Computed values

1. the fourth transition state in the aqueous cleavage of the Si-O bond of SiF3-OSi(OH)F2 (a cluster model of SiO2) by HF, 3 further explicit waters, etchant at 1 mol/L, associative path; at this point: Si-O breaks and H transfer: B3LYP-D4/C-PCM interatomic distance r(Si-O) for the bond to the departing group 2.586 Å, imaginary frequency magnitude 216 cm-1
2. Ga-site-doped GaAs (F-43m) with 8.1×10²⁰ Sn atoms per cm³ (3.7% of that sublattice), without spin-orbit coupling, periodic arrangement of neutral dopant atoms, undoped bulk r2SCAN cell dimensions: TASK on r2SCAN geometries (remark: the same calculation in HSE06 missed its lab check; the sampled k-points may miss some valleys) EF − E_VBM 2.133 eV, energy upshift ΔE of the fundamental absorption edge 0.660 eV